Simulation summary

Task: estimate the r2SCAN meta-GGA result for Ba4ZrTaRu2O12 in R-3m, no. 166 (-1% equibiaxial strain in (0001)).
Answer: density of states within about 0.4 eV of the Fermi level 0.227 states/eV per atom, spin polarisation near the Fermi level -98.88 %, largest spin moment on one atom 0.945 μB, energy relative to the unstrained cell 2.094 meV/atom and mean in-plane stress, positive in tension -2.391 GPa